When a neutral Sr self-interstitial (Sr_i) in hexagonal Ga6Rh4Sr (P-6m2) (pure-element reservoirs, 33-atom supercell) is calculated with PBEsol (remark: doubtful), the defect formation energy is 4.16 eV. We ran r2SCAN on the rhombohedral Ca2CuMg2(11-20) surface (R-3m) (10.4 Å thick film) and found that its mean nearest-neighbour (NN) spacing is 2.765 angstrom, its extent of the slab's atomic coordinates along the surface normal is 7.990 angstrom and its closest atom–atom distance is 2.637 angstrom. We ran r2SCAN+SOC on a Mg-for-Sn substitution (Mg_Sn) in tetragonal RuSn2 (I4/mcm) (1 of 16 replaced) and found that its DOS within ~0.4 eV of E_F is 0.652 states/eV per atom. When a 2D sheet of orthorhombic AsO2 (Pnma) (N = 2 layers) is calculated with r2SCAN+D3(BJ), the cleavage energy E_cl is 0.96 J/m^2. When tetragonal GaNbZn2 (P4/mmm) is calculated with r2SCAN, the a is 3.874 angstrom and the length of lattice vector c is 3.990 angstrom. When a Sb-for-Ti substitution (Sb_Ti) in orthorhombic MoTe8TiW2 (Pmm2) (1 of 4 replaced) is calculated with r2SCAN+rVV10, the a is 3.600 angstrom, the b-axis length is 14.12 angstrom, the length of lattice vector c is 6.243 angstrom, the average nearest-neighbor distance at the 6-coordinate dopant site is 2.937 angstrom and the volumetric strain based on volume per atom is 1.488 %. We ran r2SCAN+D3(BJ)-ATM on the rhombohedral In5N3P2(11-20) surface (R3m) (5.6 Å thick film) and found that its EA is 4.52 eV. We ran HSE06 on Hf3Zr9Mo3C13F2 (P1) (close pair) (remark: doubtful: it includes the strain energy of another functional's geometry) and found that its binding energy E_b of the defect pair (negative for attraction) is 1.693 eV. We ran r2SCAN on the trigonal Ga2PSb(11-20) surface (P3m1) (8.1 Å thick film) and found that its ionisation energy is 5.15 eV. When a Nb-for-Ta substitution (Nb_Ta) in trigonal CHf2N3Ta2 (P-3m1) (1 of 8 replaced) is calculated with optPBE-vdW, the DOS within ~0.4 eV of E_F is 0.319 states/eV per atom. When a neutral missing Pd atom (v_Pd) in tetragonal HfIn3Pd4 (I4/mmm) (32-atom supercell) is calculated with OFR2, the DOS within ~0.4 eV of E_F is 0.340 states/eV per atom. When the orthorhombic CaCuIn2(010) surface (Cmcm) (10.6 Å thick film) is calculated with r2SCAN, the surface energy γ is 0.67 J/m^2. We ran HSE06 on Cu substituting for Ir in TaIrNiZn (I-4m2) (1 in 8) and found that its substitution energy is 2.40 eV. We ran PBEsol on monoclinic AlO9ScY4 (P21/c) (remark: doubtful) and found that its hole conductivity effective mass (directional harmonic mean) is 4.412 mₑ. We ran optB88-vdW on a Rh-for-Si substitution (Rh_Si) in B20 NiSi (P213) (1 of 16 replaced) and found that its DOS within ~0.4 eV of E_F is 0.349 states/eV per atom. We ran SevenNet-0 (machine-learned potential) on the monoclinic O2Ru(100) surface (C2/m) (13.8 Å thick film) and found that its surface energy γ is 1.01 J/m^2.